First-principles data

Q: What does r2SCAN meta-GGA give for the CsCl-type RhAl(110) / about 10 Å of melt-quenched TaN / CsCl-type RhAl(110) junction (minimum-energy sample out of 3 small ones, bottom layer first, close-packed directions ∥) (remark: a learned potential made the glass)?
A: The net QTAIM charge per unit area of the lower RhAl is 0.9 e/nm², the areal Bader charge density of the TaN is 1.7 e/nm² and the Bader-partitioned net charge per unit area of the upper RhAl is -2.6 e/nm².